Computed values

According to r2SCAN+rVV10, W(110) (Im-3m) on an In2Se3(10-10) (P6_1) substrate (remark: this method failed a lab check: work of separation) has a work of separation of 2.31 J/m².

According to r2SCAN+rVV10, a CuZn(110)/TiN(110) stack has a work of separation of 2.84 J/m², a work of adhesion (at most twice the metal's surface energy) of 2.84 J/m², a contact angle of 41 degrees and a spacing of 2.14 Å.

At the r2SCAN+rVV10 level, BaMg2As2(0001) (P-3m1) on a SbI3(0001) (R-3) substrate shows a work of separation of 0.36 J/m², a shortest distance across of 3.00 Å and an interface dipole of -0.25 eV.

According to r2SCAN+rVV10, CdS(110) (F-43m) on a ThNiSn(110) (F-43m) substrate has a work of separation of 1.58 J/m², a shortest distance across of 2.31 Å and an interface dipole of 1.10 eV.

At the r2SCAN+rVV10 level, Cmce Ba5Sb4(001) on P63/mmc BaAgP(10-10) shows a work of separation of 0.83 J/m², a shortest distance across of 2.75 Å and an interface dipole of -1.66 eV.

At the r2SCAN+rVV10 level, R-3 CaPtF6(01-12) on P21/c SrBiO3(011) shows a work of separation of 0.48 J/m², a shortest distance across of 2.63 Å and an interface dipole of 2.18 eV.

At the r2SCAN+rVV10 level, a Na(110)/Ta2C(01−11) stack shows a work of separation of 1.18 J/m², a work of adhesion (at most twice the metal's surface energy) of 0.53 J/m², a contact angle of 0 degrees and a spacing of 2.67 Å.

According to r2SCAN+rVV10, Pd2Si(11-21) (P-62m) on a La2O3(01-11) (P-3m1) substrate (remark: this method failed a lab check: work of separation) has a work of separation of 1.26 J/m².

At the r2SCAN+rVV10 level, Im-3m W(100) on P4/mbm Hf3Ge2(100) shows a work of separation of 5.09 J/m², a shortest distance across of 2.64 Å and a contact potential of 0.79 eV.

According to r2SCAN+rVV10, ZrO2(101) (P4_2/nmc) on a HfO2(101) (P4_2/nmc) substrate has a work of separation of 2.97 J/m², a shortest distance across of 2.07 Å and an interface dipole of -0.06 eV.

At the r2SCAN+rVV10 level, BaTiO3(11-20) (R3m) on a SnS(100) (Pnma) substrate shows a work of separation of 0.49 J/m², a shortest distance across of 2.37 Å and an interface dipole of -0.55 eV.

According to r2SCAN+rVV10, I4/mmm In(101) on Pm-3m ZrIr3(111) has a work of separation of 2.91 J/m², a shortest distance across of 2.76 Å and a contact potential of -0.82 eV.